{"compound": "Ga₂O₄Zn", "space_group": "Imma", "system": "small electron polaron", "method": "DFT-r2SCAN", "remark": "no self-trapped carrier was found", "trapping energy [eV]": 0.00}
{"compound": "AgFSSr", "space_group": "P4/nmm", "system": "self-localized hole", "method": "DFT-r2SCAN", "remark": "The perfect crystal gains by a distortion that a defect or a carrier set off in another calculation, so it is probably unstable at 0 K, and these numbers are for the undistorted form; no self-trapped carrier was found", "trapping energy [eV]": 0.00}
{"compound": "O₈SnSrV₂", "space_group": "C2/c", "system": "self-localized hole", "method": "DFT-r2SCAN", "trapping energy [eV]": 0.51, "level above valence band [eV]": 1.41, "distortion energy [eV]": 0.90, "hopping barrier [eV]": 0.22}
{"compound": "AgAsPbS₃", "space_group": "P2₁/c", "system": "self-localized hole", "method": "DFT-r2SCAN", "remark": "no self-trapped carrier was found", "trapping energy [eV]": 0.00}
{"compound": "ZnPtF6", "space_group": "R-3", "system": "self-trapped electron", "method": "DFT-r2SCAN", "trapping energy [eV]": 1.02, "level below conduction band [eV]": 2.30, "distortion energy [eV]": 1.28, "hopping barrier [eV]": 0.50}
{"compound": "ordered CdTe₀.₇₅Se₀.₂₅", "space_group": "P4̄3m", "system": "small electron polaron", "method": "r2SCAN+rVV10", "remark": "no self-trapped carrier was found", "trapping energy [eV]": 0.00}
{"compound": "S₃Sc₂", "space_group": "C2/m", "system": "small electron polaron", "method": "DFT-r2SCAN", "remark": "no self-trapped carrier was found", "trapping energy [eV]": 0.00}
{"compound": "CdGaPS", "space_group": "R3m", "system": "self-localized hole", "method": "DFT-r2SCAN", "remark": "no self-trapped carrier was found", "trapping energy [eV]": 0.00}
{"compound": "Li3BO3", "space_group": "P21/c", "system": "self-trapped hole", "method": "DFT-r2SCAN", "trapping energy [eV]": 0.97, "level above valence band [eV]": 2.48, "distortion energy [eV]": 1.51}
{"compound": "In₃Ru", "space_group": "P4₂/mnm", "system": "self-localized hole", "method": "DFT-r2SCAN", "remark": "no self-trapped carrier was found", "trapping energy [eV]": 0.00}
{"compound": "AlPS₄", "space_group": "P4̄2c", "system": "small electron polaron", "method": "r2SCAN+rVV10", "trapping energy [eV]": 0.35, "level below conduction band [eV]": 1.58, "distortion energy [eV]": 1.23, "hopping barrier [eV]": 0.35}
{"compound": "Ba2YGaTe5", "space_group": "Cmc21", "system": "self-trapped hole", "method": "r2SCAN+rVV10", "remark": "no self-trapped carrier was found", "trapping energy [eV]": 0.00}
{"compound": "BeP2", "space_group": "C2/c", "system": "self-trapped hole", "method": "DFT-r2SCAN", "remark": "no self-trapped carrier was found", "trapping energy [eV]": 0.00}
{"compound": "BO₈PPb₄", "space_group": "P2₁/c", "system": "small electron polaron", "method": "DFT-r2SCAN", "trapping energy [eV]": 0.60, "level below conduction band [eV]": 2.06, "distortion energy [eV]": 1.46, "hopping barrier [eV]": 0.35}
{"compound": "MgBe2Te3", "space_group": "Cc", "system": "self-trapped hole", "method": "r2SCAN+rVV10", "remark": "no self-trapped carrier was found", "trapping energy [eV]": 0.00}
{"compound": "ordered W₀.₈₇₅Mo₀.₁₂₅Se₂", "space_group": "P6̄m2", "system": "self-localized hole", "method": "r2SCAN+rVV10", "remark": "no self-trapped carrier was found", "trapping energy [eV]": 0.00}
{"compound": "stannite Cu₂HgSiTe₄", "system": "self-localized hole", "method": "r2SCAN+rVV10", "remark": "no self-trapped carrier was found", "trapping energy [eV]": 0.00}
{"compound": "BiMg₂O₆P", "space_group": "Pnma", "system": "self-localized hole", "method": "DFT-r2SCAN", "trapping energy [eV]": 0.78, "level above valence band [eV]": 1.87, "distortion energy [eV]": 1.09}
{"compound": "ScGeSbO6", "space_group": "P42nm", "system": "self-trapped hole", "method": "DFT-r2SCAN", "trapping energy [eV]": 0.27, "level above valence band [eV]": 1.40, "distortion energy [eV]": 1.13, "hopping barrier [eV]": 0.27}
{"compound": "BiIO₄", "space_group": "Pca2₁", "system": "small electron polaron", "method": "r2SCAN+rVV10", "trapping energy [eV]": 0.24, "level below conduction band [eV]": 2.13, "distortion energy [eV]": 1.89}
{"compound": "Ag₅Ba₂LaS₆", "space_group": "C2/m", "system": "self-localized hole", "method": "DFT-r2SCAN", "remark": "no self-trapped carrier was found", "trapping energy [eV]": 0.00}
{"compound": "TlHCO2", "space_group": "Pnna", "system": "self-trapped electron", "method": "DFT-r2SCAN", "trapping energy [eV]": 0.49, "level below conduction band [eV]": 1.52, "distortion energy [eV]": 1.03, "hopping barrier [eV]": 0.04}
{"compound": "BaAsSe3", "space_group": "P21/c", "system": "self-trapped hole", "method": "r2SCAN+rVV10", "remark": "no self-trapped carrier was found", "trapping energy [eV]": 0.00}
{"compound": "Ba₄Nb₂O₁₂Te", "space_group": "R3m", "system": "small electron polaron", "method": "DFT-r2SCAN", "trapping energy [eV]": 1.24, "level below conduction band [eV]": 2.87, "distortion energy [eV]": 1.63}